First-principles data

DFT-r2SCAN predicts that neutral interstitial P (P$_\text{i}$) in KNa$_2$P in Pmmn, orthorhombic (32-atom cell) has a maximum change in position of a host atom of 1.150 Å.

DFT-PBEsol predicts that a neutral N interstitial defect (N$_\text{i}$) in SrCaSi in P31m, trigonal (27-atom cell) has a maximum change in position of a host atom of 0.225 Å.

DFT-r2SCAN gives a neutral Sr interstitial in Ba2SrV2O8 in R-3m (26-atom cell) a maximum change in position of a host atom of 0.512 Å.

DFT-r2SCAN predicts that neutral interstitial La (La$_\text{i}$) in LaY$_2$Lu$_3$O$_9$ in Cm, monoclinic (30-atom cell) has a maximum change in position of a host atom of 0.575 Å.